Simulation summary

[HSE06 on r2SCAN+rVV10 geometries] Zn-Zr co-doped wurtzite GaN with 16.7% Zn and 16.7% Zr on the cation sites, (0001) thin film, in-plane biaxial strain 0%, one Ga32Zn8Zr8N48 quasirandom supercell, homogeneous ferroelectric switching along the path through the planar h-BN-like configuration: calculated band gap (at the transition state) = 2.61 eV
[PBEsol] Zr-segregated Cu(001)/TiN(001) coincidence interface, one solute per 0.83 nm² of interface, lattice-matched at 13:9 surface cells with a 33.7° twist, mismatch strain of 1.5% and 1.5% taken up by TiN (remark: the same calculation in r2SCAN missed its lab check; an idealized interface, with no sites tried inside the TiN): Rice-Wang change in the work of separation per solute atom (negative if embrittling) (solute on the TiN fracture surface) = 3.50 eV
[r2SCAN+rVV10] isolated niobium adatom on an unsupported 2H-MoS2 monolayer (remark: the same atoms are lower as another defect; not checked against measurements): formation energy when neutral (from bcc Nb) = 4.09 eV
[r2SCAN molecular dynamics] GaAs(110) with every top-layer Ga capped by one OH group and every top-layer As capped by one H, recoil ejection of Ga(OH) from the surface, recoil: 6.641 eV to whole Ga(OH), direction: outward normal, Ga-As bonds to surface: 3, depth of group's Ga below highest atom: 1.94 Å, cell: 1.35 nm², temperature: 0 K, one trajectory (remark: may be off, as the trajectory didn't conserve energy well): rise of the Ga(OH) (at 13.3 fs) = 0.50 Å, rise of the Ga(OH) (at 28.3 fs) = 1.03 Å, rise of the Ga(OH) (at 44.8 fs) = 1.54 Å, rise of the Ga(OH) (at 62.8 fs) = 2.01 Å, rise of the Ga(OH) (at 86.8 fs) = 2.52 Å, rise of the Ga(OH) (at 118.3 fs) = 3.01 Å
[rev-vdW-DF2] bare Au(111) surface, ordered monolayer of the thiol C11H24OS (R-SH → RS* + ½ H2, R = 11-hydroxyundecyl), molecular coverage 4.58 nm⁻², 1 per periodic cell (remark: not checked against measurements; without the metal adatoms that real thiolates bind; without the herringbone reconstruction): reaction energy per molecule (from the uncoated surface and the gas, negative if favourable) = -1.51 eV, reaction energy per area (from the uncoated surface and the gas, negative if favourable) = -6.9 eV/nm²
[HSE06] hafnium(IV) oxide [Pca2_1], substitutional Y on the Hf site complexed with a H interstitial defect, charge -1, spin 1/2, about C1 symmetry, nucleus: O with 4 Hf at 2.12 to 2.25 Å and 1 H at 2.32 Å, 2.32 Å from the atom with the most spin (remark: this charge is never the stable one; the electron may be partly the host's own): net p spin on the atom (in its PAW sphere) = 0.033 electrons
[HSE06 on r2SCAN geometries] a-In–Ga–Zn–O with cation ratio In:Ga:Zn = 3:1:1, O atom (bonded to 2 In and 1 Ga; to 3 In and 1 Ga without the defect; 3.16 Å from the defect) at an O vacancy (charge +2; the missing O was bonded to 4 In; nearest metals In at 2.2 Å, In at 2.5 Å, In at 2.6 Å, In at 2.7 Å and In at 3.1 Å) (remark: such values missed their lab check; a learned potential made the glass): quadrupole coupling C_Q of ¹⁷O = 5.11 MHz
[r2SCAN ΔSCF on r2SCAN+rVV10 geometries] α-cristobalite SiO2(101) with 4.9 single silanols per nm², Si atom (in C8H23OSb2Si2; bonded to 3 C and Sb; one of 2 alike) of the adsorbed product of the step O-Sb(OEt)2* + Sb(SiMe3)3 → O-Sb(OEt)(Sb(SiMe3)2)* + SiMe3(OEt) (earlier: Sb(OEt)3 binds at O-H and loses OEt as EtOH), coverage 0.61 per nm² (remark: not checked against measurements; the product may have lower forms; less sure, as electrons probably drifted into a level that the hole pulls down): core-level Si 2p3/2 binding-energy shift (relative to Si bonded to 3 C and Sb in gaseous Sb(SiMe3)3) = 0.36 eV, final-state (screening) part of the Si 2p3/2 shift (relative to Si bonded to 3 C and Sb in gaseous Sb(SiMe3)3) = -0.52 eV
[B2GP-PLYP-D3(BJ)//ωB97X-D3(BJ)] gas-phase dissociative electron attachment e⁻ + Fe(CO)4(PMe3) → Fe(CO)4⁻ + PMe3 (remark: not checked against measurements; the double hybrid and the other functionals disagree; spin-contaminated): thermochemical threshold energy at 0 K = 2.07 eV
[r2SCAN-D4/SMD//B3LYP-D4] acidic hydrolytic cleavage of the Ge-Ge linkage in the Ge cluster model Ge(GeH3)3-GeH3 with aqueous H3O⁺, reactants plus 3 explicit H2O, etchant conc. 1 M, direct non-adduct route (remark: this method missed its lab check; ωB97M-V's barriers for Ge and SiGe are far above those from measured etch rates): Gibbs energy barrier at 25 °C (largest rise from the reactants or any minimum reached first) = 183.9 kJ/mol, log10 of the Eyring rate per bond in s⁻¹ (25 °C, 1 mol/L of etchant) = -19.4
[binary-encounter-Bethe (BEB) theory on G0W0 levels//ωB97X-D3(BJ)] gaseous GeEt2Cl2, name: dichlorodiethylgermane (remark: not checked against measurements): electron-impact ionization rate coefficient (Maxwellian electrons, kT = 2 eV) = 4e-16 m³/s, electron-impact ionization rate coefficient (Maxwellian electrons, kT = 3 eV) = 3.9e-15 m³/s, electron-impact ionization rate coefficient (Maxwellian electrons, kT = 5 eV) = 2.8e-14 m³/s, electron-impact ionization rate coefficient (Maxwellian electrons, kT = 10 eV) = 1.5e-13 m³/s
[DD-RSH-CAM] InAl3As4 [P-43m], Ru on In's site, an ordered alloy (remark: less sure for a partly filled d or f shell): transition level above valence band (+1/0) = 0.79 eV, transition level below conduction band (+1/0) = 1.47 eV, transition level above valence band (0/-1) = 1.38 eV, transition level below conduction band (0/-1) = 0.87 eV, transition level above valence band (-1/-2) = 1.76 eV, transition level below conduction band (-1/-2) = 0.50 eV
[r2SCAN+rVV10] an As dangling bond (backed by two Ga) near the interface of Al2O3 on As-terminated GaAs(001), 0.7 Å into the GaAs from interface 1, the upper As-terminated (001) face of GaAs against Al2O3, total charge 0, reaction: among the atoms of As-H + H2O, a step that breaks As-H and O-H and forms As-As, Al-O and H-H (remark: one path at one site in one model; not checked against measurements): reaction energy (final less initial state) = -0.65 eV
[a mean-field microkinetic model on rev-vdW-DF2 (worse than guessing on published processes)] thermal ALD of RuSi using RuH2(PF3)4 followed by SiCl4 and then H2 on Ru/Si-terminated CsCl-type RuSi(110), doses: 10 Pa for 2 s then 100 Pa for 10 s then 100 Pa for 10 s, with 5 s purges (remark: this model missed its lab check; growth from the precursor alone may be false; rests on which adsorbates are assumed to crowd each other; the precursor may go on decomposing, so the real window may end far lower; the film may be impure; near this end, the deposit may be partly another silicide or the metal; near this end, more of the metal goes into another compound than into the film): lowest temperature of the ALD window (scanned from 50 to 400 °C) = 150 °C, highest temperature of the ALD window (scanned from 50 to 400 °C) = 150 °C
[r2SCAN+rVV10 on rescaled rev-vdW-DF2 geometries] inward diffusion of S at the Cu(100) surface, 1.7 S atoms/nm², from its most stable site on the surface to that 2.15 to 4.3 Å deep (remark: not checked against measurements; the saddle leads to a state with a displaced host atom): overall barrier (without zero-point energy) = 4.80 eV
[r2SCAN on HSE06 geometries] diamond-cubic germanium, substitutional Al dopant complexed with a substitutional N dopant, at the measured lattice, charge -1, spin 1/2, about Cs symmetry, nucleus: Ge with 4 Ge at 2.45 Å, 4.05 Å from the atom with the most spin, mean of 2 alike (remark: this charge is never the stable one; the isotropic part lacks core polarization): isotropic ⁷³Ge hyperfine coupling a = -15.0 MHz, axial ⁷³Ge hyperfine coupling b (A∥ = a + 2b) = -1.95 MHz